Computed values

Electrons in ScGaS3 (scandium gallium sulfide) in Pnma was studied in r²SCAN + SOC, where its S at carrier concentration 1e+18 cm⁻³ and T = 300 K equals -626 μV K⁻¹, its S at carrier concentration 1e+19 cm⁻³ and T = 300 K equals -428 μV K⁻¹, its S at carrier concentration 1e+20 cm⁻³ and T = 300 K equals -237 μV K⁻¹ and its S at carrier concentration 1e+21 cm⁻³ and T = 300 K equals -86 μV K⁻¹.
Electrons in Sc4C3 (scandium carbide) in I-43d was studied in r²SCAN + SOC (remark: The undoped crystal's own electrons and holes change the coefficient by 10 μV/K or more up to 10¹⁸ per cm³ at 600 K and up to 10¹⁹ at 900 K, and the second set's often at heavier doping and lower temperature too. Those values, of which some even have their sign reversed, hang on the gap, and on giving electrons and holes the same relaxation time. r2SCAN usually makes a gap too narrow. HSE06 gives these bands a gap of 1.01 eV), where its S at carrier concentration 1e+18 cm⁻³ and T = 300 K equals -482 μV K⁻¹, its S at carrier concentration 1e+19 cm⁻³ and T = 300 K equals -288 μV K⁻¹, its S at carrier concentration 1e+20 cm⁻³ and T = 300 K equals -126 μV K⁻¹ and its S at carrier concentration 1e+21 cm⁻³ and T = 300 K equals -60 μV K⁻¹.
Electrons in Sb2AsS2 in C2/m was studied in r²SCAN + SOC (remark: The undoped crystal's own electrons and holes change the coefficient by 10 μV/K or more up to 10¹⁸ per cm³ at 600 K and up to 10¹⁹ at 900 K, and the second set's often at heavier doping and lower temperature too. Those values hang on the gap, and on giving electrons and holes the same relaxation time. r2SCAN usually makes a gap too narrow. HSE06 gives these bands a gap of 0.59 eV), where its S at carrier concentration 1e+18 cm⁻³ and T = 300 K equals -380 μV K⁻¹, its S at carrier concentration 1e+19 cm⁻³ and T = 300 K equals -192 μV K⁻¹, its S at carrier concentration 1e+20 cm⁻³ and T = 300 K equals -61 μV K⁻¹ and its S at carrier concentration 1e+21 cm⁻³ and T = 300 K equals -40 μV K⁻¹.
Within r²SCAN + SOC, holes in ZnIr2S4 (zinc iridium sulfide) in Fd-3m (remark: The undoped crystal's own electrons and holes change the coefficient by 10 μV/K or more up to 10¹⁸ per cm³ at 900 K, and the second set's often at heavier doping and lower temperature too. Those values hang on the gap, and on giving electrons and holes the same relaxation time. r2SCAN usually makes a gap too narrow. HSE06 gives these bands a gap of 2.13 eV) is found to have a S at carrier concentration 1e+18 cm⁻³ and T = 300 K of 737 μV K⁻¹, a S at carrier concentration 1e+19 cm⁻³ and T = 300 K of 539 μV K⁻¹, a S at carrier concentration 1e+20 cm⁻³ and T = 300 K of 342 μV K⁻¹ and a S at carrier concentration 1e+21 cm⁻³ and T = 300 K of 148 μV K⁻¹.
Within r²SCAN + SOC, holes in BaLaMgSbO6 in F-43m is found to have a S at carrier concentration 1e+18 cm⁻³ and T = 300 K of 737 μV K⁻¹, a S at carrier concentration 1e+19 cm⁻³ and T = 300 K of 538 μV K⁻¹, a S at carrier concentration 1e+20 cm⁻³ and T = 300 K of 342 μV K⁻¹ and a S at carrier concentration 1e+21 cm⁻³ and T = 300 K of 154 μV K⁻¹.
Electrons in brannerite-type CdV2O6 in C2/m was studied in r²SCAN + SOC, where its S at carrier concentration 1e+18 cm⁻³ and T = 300 K equals -733 μV K⁻¹, its S at carrier concentration 1e+19 cm⁻³ and T = 300 K equals -534 μV K⁻¹, its S at carrier concentration 1e+20 cm⁻³ and T = 300 K equals -338 μV K⁻¹ and its S at carrier concentration 1e+21 cm⁻³ and T = 300 K equals -158 μV K⁻¹.
Within r²SCAN + SOC, holes in InF2 (indium fluoride) in C2/c is found to have a S at carrier concentration 1e+18 cm⁻³ and T = 300 K of 568 μV K⁻¹, a S at carrier concentration 1e+19 cm⁻³ and T = 300 K of 371 μV K⁻¹, a S at carrier concentration 1e+20 cm⁻³ and T = 300 K of 184 μV K⁻¹ and a S at carrier concentration 1e+21 cm⁻³ and T = 300 K of 41 μV K⁻¹.
Electrons in BiCuZrS4 (bismuth copper zirconium sulfide) in Imma was studied in r²SCAN + SOC (remark: The undoped crystal's own electrons and holes change the coefficient by 10 μV/K or more up to 10¹⁸ per cm³ at 600 K and up to 10¹⁹ at 900 K, and the second set's often at heavier doping and lower temperature too. Those values hang on the gap, and on giving electrons and holes the same relaxation time. r2SCAN usually makes a gap too narrow. HSE06 gives these bands a gap of 0.87 eV), where its S at carrier concentration 1e+18 cm⁻³ and T = 300 K equals -376 μV K⁻¹, its S at carrier concentration 1e+19 cm⁻³ and T = 300 K equals -191 μV K⁻¹, its S at carrier concentration 1e+20 cm⁻³ and T = 300 K equals -81 μV K⁻¹ and its S at carrier concentration 1e+21 cm⁻³ and T = 300 K equals -22 μV K⁻¹.
Electrons in BiTeO4 in C2 was studied in r²SCAN + SOC, where its S at carrier concentration 1e+18 cm⁻³ and T = 300 K equals -501 μV K⁻¹, its S at carrier concentration 1e+19 cm⁻³ and T = 300 K equals -307 μV K⁻¹, its S at carrier concentration 1e+20 cm⁻³ and T = 300 K equals -144 μV K⁻¹ and its S at carrier concentration 1e+21 cm⁻³ and T = 300 K equals -65 μV K⁻¹.
Electrons in TaVO5 (tantalum vanadium oxide) in P4/n was studied in HSE06 + SOC, where its S at carrier concentration 1e+18 cm⁻³ and T = 300 K equals -566 μV K⁻¹, its S at carrier concentration 1e+19 cm⁻³ and T = 300 K equals -369 μV K⁻¹, its S at carrier concentration 1e+20 cm⁻³ and T = 300 K equals -184 μV K⁻¹ and its S at carrier concentration 1e+21 cm⁻³ and T = 300 K equals -50 μV K⁻¹.
Holes in Pt3Sb (platinum antimonide) in I4/mmm was studied in r²SCAN + SOC (remark: The undoped crystal's own electrons and holes change the coefficient by 10 μV/K or more up to 10²¹ per cm³ at 300 K, up to 10²¹ at 600 K and up to 10²¹ at 900 K, and the second set's often at heavier doping and lower temperature too. Those values, of which some even have their sign reversed, hang on the overlap, and on giving electrons and holes the same relaxation time. HSE06 gives these bands no gap), where its S at carrier concentration 1e+18 cm⁻³ and T = 300 K equals -7 μV K⁻¹, its S at carrier concentration 1e+19 cm⁻³ and T = 300 K equals -7 μV K⁻¹, its S at carrier concentration 1e+20 cm⁻³ and T = 300 K equals -7 μV K⁻¹ and its S at carrier concentration 1e+21 cm⁻³ and T = 300 K equals -6 μV K⁻¹.
Electrons in LiMo2O5(AsO4) in Pmmn was studied in HSE06 + SOC, where its S at carrier concentration 1e+18 cm⁻³ and T = 300 K equals -666 μV K⁻¹, its S at carrier concentration 1e+19 cm⁻³ and T = 300 K equals -468 μV K⁻¹, its S at carrier concentration 1e+20 cm⁻³ and T = 300 K equals -270 μV K⁻¹ and its S at carrier concentration 1e+21 cm⁻³ and T = 300 K equals -91 μV K⁻¹.
Electrons in alpha-B2O3 in P3121 was studied in r²SCAN + SOC, where its S at carrier concentration 1e+18 cm⁻³ and T = 300 K equals -641 μV K⁻¹, its S at carrier concentration 1e+19 cm⁻³ and T = 300 K equals -443 μV K⁻¹, its S at carrier concentration 1e+20 cm⁻³ and T = 300 K equals -251 μV K⁻¹ and its S at carrier concentration 1e+21 cm⁻³ and T = 300 K equals -95 μV K⁻¹.
Holes in Cd2Ru(CN)6 in P-31m was studied in HSE06 + SOC, where its S at carrier concentration 1e+18 cm⁻³ and T = 300 K equals 586 μV K⁻¹, its S at carrier concentration 1e+19 cm⁻³ and T = 300 K equals 390 μV K⁻¹, its S at carrier concentration 1e+20 cm⁻³ and T = 300 K equals 212 μV K⁻¹ and its S at carrier concentration 1e+21 cm⁻³ and T = 300 K equals 94 μV K⁻¹.
Within HSE06 + SOC, electrons in Cs2NaVO4 in P21/m is found to have a S at carrier concentration 1e+18 cm⁻³ and T = 300 K of -664 μV K⁻¹, a S at carrier concentration 1e+19 cm⁻³ and T = 300 K of -466 μV K⁻¹, a S at carrier concentration 1e+20 cm⁻³ and T = 300 K of -271 μV K⁻¹ and a S at carrier concentration 1e+21 cm⁻³ and T = 300 K of -99 μV K⁻¹.
Within r²SCAN + SOC, holes in K3V5O14 (potassium vanadium oxide) in P31m is found to have a S at carrier concentration 1e+18 cm⁻³ and T = 300 K of 767 μV K⁻¹, a S at carrier concentration 1e+19 cm⁻³ and T = 300 K of 568 μV K⁻¹, a S at carrier concentration 1e+20 cm⁻³ and T = 300 K of 370 μV K⁻¹ and a S at carrier concentration 1e+21 cm⁻³ and T = 300 K of 170 μV K⁻¹.